Computed values

| Crystal | Case | Functional | Remark | Log10 of the rate of crossing the barrier in s⁻¹ (from the gas at 1 Torr, per free site, 25 °C) | Log10 of the rate of crossing the barrier in s⁻¹ (from the gas at 1 Torr, per free site, 250 °C) | Log10 of the rate of crossing the barrier in s⁻¹ (from the gas at 1 Torr, per free site, 600 °C) | Log10 of the rate constant of crossing the barrier in s⁻¹ (from the adsorbed state, 25 °C) | Log10 of the rate constant of crossing the barrier in s⁻¹ (from the adsorbed state, 250 °C) | Log10 of the rate constant of crossing the barrier in s⁻¹ (from the adsorbed state, 600 °C) |
|---|---|---|---|---|---|---|---|---|---|
| α-cristobalite SiO2(101) surface with 4.9 NH2 groups per nm² | etch step (*O)3Si(OH) + H2O(g) → (*O)2Si(OH)2 + *OH (H2O breaking the Si-O back bond, with a neighbouring group of the surface as the proton's relay), 1.63 nm² surface cell | transition-state theory on HSE06-D3(BJ)//r²SCAN+rVV10 | r2SCAN+rVV10 missed its lab check on barriers; a higher saddle may lie on the way; the surface is metastable, as it has a lower form | -20.2 | -10.7 | -5.6 | -17.2 | -4.4 | 2.5 |
| H/Ge(111) at a coverage of one H on every top-layer Ge atom | etch step (*Ge)GeH2Cl + HF(g) → *GeH + GeH2ClF(g) (HF breaking the last Ge-Ge back bond), 1.25 nm² surface cell | transition-state theory on rev-vdW-DF2//r²SCAN+rVV10 | r2SCAN+rVV10 missed its lab check on barriers | -21.8 | -11.2 | -5.5 | -17.0 | -4.6 | 2.0 |